{"compound": "ScNbZn6", "space_group": "P4/mmm", "method": "r2SCAN meta-GGA", "mean Bader basin volume (Sc) [Å³]": 11.2, "mean Bader basin volume (Nb) [Å³]": 16.0, "mean Bader basin volume (Zn) [Å³]": 16.2}
{"compound": "titanium rhodium arsenide (TiRhAs)", "space_group": "Pnma, No. 62", "method": "r2SCAN meta-GGA", "mean Bader basin volume (Ti) [Å³]": 10.3, "mean Bader basin volume (Rh) [Å³]": 17.0, "mean Bader basin volume (As) [Å³]": 17.5}
{"compound": "thulium cadmium sulfide (Tm2CdS4)", "space_group": "Fd-3m, No. 227", "method": "r2SCAN meta-GGA", "mean Bader basin volume (Tm) [Å³]": 14.3, "mean Bader basin volume (Cd) [Å³]": 21.1, "mean Bader basin volume (S) [Å³]": 30.5}
{"compound": "potassium silver copper chloride (K2AgCuCl4)", "space_group": "Imma, No. 74", "method": "r2SCAN+rVV10", "mean Bader basin volume (K) [Å³]": 20.6, "mean Bader basin volume (Ag) [Å³]": 22.9, "mean Bader basin volume (Cu) [Å³]": 17.3, "mean Bader basin volume (Cl) [Å³]": 31.3}
{"compound": "potassium thallium bromide (KTl3Br4)", "space_group": "Cmmm, No. 65", "method": "r2SCAN+rVV10", "mean Bader basin volume (K) [Å³]": 21.9, "mean Bader basin volume (Tl) [Å³]": 33.1, "mean Bader basin volume (Br) [Å³]": 41.3}
{"compound": "actinium nickel rhenium oxide (AcNiReO6)", "space_group": "P312, No. 149", "method": "r2SCAN+U", "mean Bader basin volume (Ni) [Å³]": 8.7, "mean Bader basin volume (Ac) [Å³]": 22.6, "mean Bader basin volume (Re) [Å³]": 8.6, "mean Bader basin volume (O) [Å³]": 14.1}
{"compound": "C7H8AgN3O4", "space_group": "P-1, No. 2", "method": "r2SCAN+rVV10", "mean Bader basin volume (Ag) [Å³]": 20.3, "mean Bader basin volume (C) [Å³]": 9.6, "mean Bader basin volume (O) [Å³]": 14.9, "mean Bader basin volume (N) [Å³]": 9.8, "mean Bader basin volume (H) [Å³]": 5.2}
{"compound": "CsLa(SeO4)2", "space_group": "P-3, No. 147", "method": "r2SCAN meta-GGA", "mean Bader basin volume (Cs) [Å³]": 38.0, "mean Bader basin volume (La) [Å³]": 19.6, "mean Bader basin volume (Se) [Å³]": 8.6, "mean Bader basin volume (O) [Å³]": 19.3}
{"compound": "Y3CuSiS7", "space_group": "P6_3, No. 173", "method": "r2SCAN meta-GGA", "mean Bader basin volume (Y) [Å³]": 14.5, "mean Bader basin volume (Cu) [Å³]": 12.7, "mean Bader basin volume (Si) [Å³]": 5.3, "mean Bader basin volume (S) [Å³]": 25.7}
{"compound": "hafnium zinc carbide (Hf2ZnC)", "space_group": "R3m, No. 160", "method": "r2SCAN meta-GGA", "mean Bader basin volume (Hf) [Å³]": 14.4, "mean Bader basin volume (Zn) [Å³]": 22.9, "mean Bader basin volume (C) [Å³]": 13.6}
{"compound": "Li3Ce2PaS6", "space_group": "C2/m", "method": "r2SCAN meta-GGA", "mean Bader basin volume (Li) [Å³]": 4.1, "mean Bader basin volume (Ce) [Å³]": 20.6, "mean Bader basin volume (Pa) [Å³]": 20.5, "mean Bader basin volume (S) [Å³]": 31.9}
{"compound": "BaCoO2", "space_group": "P3121", "method": "r2SCAN+U", "mean Bader basin volume (Ba) [Å³]": 24.7, "mean Bader basin volume (Co) [Å³]": 11.9, "mean Bader basin volume (O) [Å³]": 15.4}
{"compound": "Ti-Ru-Al compound Ti3Ru4Al", "space_group": "Pmmm, No. 47", "method": "r2SCAN meta-GGA", "mean Bader basin volume (Ti) [Å³]": 9.0, "mean Bader basin volume (Ru) [Å³]": 20.1, "mean Bader basin volume (Al) [Å³]": 5.8}
{"compound": "cubic RuO4", "method": "r2SCAN+rVV10", "mean Bader basin volume (Ru) [Å³]": 11.0, "mean Bader basin volume (O) [Å³]": 15.2}
{"compound": "Rb-Hg compound RbHg2", "space_group": "Imma, No. 74", "method": "r2SCAN meta-GGA", "mean Bader basin volume (Rb) [Å³]": 29.8, "mean Bader basin volume (Hg) [Å³]": 37.2}
{"compound": "Mg-Rh-In compound Mg2Rh2In3", "space_group": "C2/m, No. 12", "method": "r2SCAN meta-GGA", "mean Bader basin volume (Mg) [Å³]": 7.0, "mean Bader basin volume (Rh) [Å³]": 27.5, "mean Bader basin volume (In) [Å³]": 22.8}